Na₂Ga₂GeO₆ (space group C2/m)
functional: r²SCAN
me* (DOS): 0.36 m_0
Nc at 300 K: 5.4e+18 cm⁻³
energy distance from the lowest conduction band to the next: 3.73 eV
effective mass (holes): 3.0 m_0
effective hole mass for density of states calculations: 4.0 m_0
VB effective density of states at 300 K: 2e+20 cm⁻³

francium manganese fluoride (Fr₂MnF₄) (space group I4/mmm)
functional: r2SCAN+U
me* (DOS): 0.37 m_0
Nc at 300 K: 5.7e+18 cm⁻³
energy separation to the next conduction band of the same spin: 1.40 eV
effective mass (holes): 28 m_0
effective hole mass for density of states calculations: 16 m_0
VB effective density of states at 300 K: 1.5e+21 cm⁻³

lead iron protactinium oxide (Pb₂FePaO₈) (space group Cmmm)
functional: r²SCAN
me* (DOS): 0.66 m_0
Nc at 300 K: 1.3e+19 cm⁻³
energy separation to the next conduction band of the same spin: 0.91 eV
effective mass (holes): 2.9 m_0
effective hole mass for density of states calculations: 3.1 m_0
VB effective density of states at 300 K: 1.4e+20 cm⁻³

radium strontium vanadium oxide (Ra₂SrV₂O₈) (space group R3m)
functional: r²SCAN
me* (DOS): 5.5 m_0
Nc at 300 K: 3.2e+20 cm⁻³
energy distance from the lowest conduction band to the next: 0.21 eV
effective mass (holes): 6.4 m_0
effective hole mass for density of states calculations: 17 m_0
VB effective density of states at 300 K: 1.7e+21 cm⁻³

C₄H₆N₂OS (space group P2₁2₁2₁)
functional: r2SCAN+rVV10
me* (DOS): 6.0 m_0
Nc at 300 K: 3.7e+20 cm⁻³
energy distance from the lowest conduction band to the next: 0.00 eV
effective mass (holes): 4.4 m_0
effective hole mass for density of states calculations: 6.4 m_0
VB effective density of states at 300 K: 4e+20 cm⁻³

Ca₆N₃ICl₂ (space group P3̄m1)
functional: r²SCAN
me* (DOS): 1.5 m_0
Nc at 300 K: 4.4e+19 cm⁻³
energy distance from the lowest conduction band to the next: 0.09 eV
effective mass (holes): 2.7 m_0
effective hole mass for density of states calculations: 3.6 m_0
VB effective density of states at 300 K: 1.7e+20 cm⁻³

sodium aluminum bromide (Na₃AlBr₆) (space group Cmc2₁)
functional: r2SCAN+rVV10
me* (DOS): 0.39 m_0
Nc at 300 K: 6.2e+18 cm⁻³
energy distance from the lowest conduction band to the next: 1.01 eV
effective mass (holes): 6.5 m_0
effective hole mass for density of states calculations: 7.1 m_0
VB effective density of states at 300 K: 4.8e+20 cm⁻³

Cs2PdH2 (space group I4/mmm)
functional: r2SCAN+rVV10
me* (DOS): 1.0 m_0
Nc at 300 K: 2.6e+19 cm⁻³
energy distance from the lowest conduction band to the next: 1.26 eV
effective mass (holes): 2.0 m_0
effective hole mass for density of states calculations: 11 m_0
VB effective density of states at 300 K: 9.1e+20 cm⁻³

KNb3O6(TeO3)2 (space group Pbcm)
functional: r²SCAN
me* (DOS): 3.9 m_0
Nc at 300 K: 1.9e+20 cm⁻³
energy distance from the lowest conduction band to the next: 0.00 eV
effective mass (holes): 5.1 m_0
effective hole mass for density of states calculations: 8.2 m_0
VB effective density of states at 300 K: 5.8e+20 cm⁻³

gadolinium silver indium oxide (GdAg₂InO₄) (space group P3̄m1)
functional: r²SCAN
me* (DOS): 0.40 m_0
Nc at 300 K: 6.4e+18 cm⁻³
energy separation to the next conduction band of the same spin: 2.23 eV
effective mass (holes): 1.7 m_0
effective hole mass for density of states calculations: 8.4 m_0
VB effective density of states at 300 K: 6.1e+20 cm⁻³

C12H10N2O3 (space group P-1)
functional: r2SCAN+rVV10
me* (DOS): 10 m_0
Nc at 300 K: 8e+20 cm⁻³
energy distance from the lowest conduction band to the next: 0.05 eV
effective mass (holes): 3.6 m_0
effective hole mass for density of states calculations: 3.8 m_0
VB effective density of states at 300 K: 1.9e+20 cm⁻³

potassium magnesium phosphide (KMgP) (space group P4/nmm)
functional: r²SCAN
me* (DOS): 0.24 m_0
Nc at 300 K: 3e+18 cm⁻³
energy distance from the lowest conduction band to the next: 0.19 eV
effective mass (holes): 0.96 m_0
effective hole mass for density of states calculations: 3.3 m_0
VB effective density of states at 300 K: 1.5e+20 cm⁻³

CoAl2O4 (space group Fd-3m)
functional: r2SCAN+U
me* (DOS): 9.4 m_0
Nc at 300 K: 7.3e+20 cm⁻³
energy separation to the next conduction band of the same spin: 0.14 eV
effective mass (holes): 4.1 m_0
effective hole mass for density of states calculations: 7.3 m_0
VB effective density of states at 300 K: 5e+20 cm⁻³

Cs2Rh3S4 (space group Fmmm)
functional: r2SCAN+rVV10
me* (DOS): 10 m_0
Nc at 300 K: 8.1e+20 cm⁻³
energy separation to the next conduction band of the same spin: 0.21 eV
effective mass (holes): 2.4 m_0
effective hole mass for density of states calculations: 2.8 m_0
VB effective density of states at 300 K: 1.2e+20 cm⁻³

strontium iridium fluoride (SrIrF₆) (space group C2/m)
functional: r²SCAN
me* (DOS): 9.0 m_0
Nc at 300 K: 6.7e+20 cm⁻³
energy separation to the next conduction band of the same spin: 2.78 eV
separation between the spin-up and spin-down conduction band minima: 2.47 eV
effective mass (holes): 13 m_0
effective hole mass for density of states calculations: 8.6 m_0

lithium lead tin chloride (Li₂PbSnCl₈) (space group P1̄)
functional: r2SCAN+rVV10
me* (DOS): 6.9 m_0
Nc at 300 K: 4.6e+20 cm⁻³
energy distance from the lowest conduction band to the next: 1.03 eV
effective mass (holes): 2.5 m_0
effective hole mass for density of states calculations: 4.4 m_0
VB effective density of states at 300 K: 2.3e+20 cm⁻³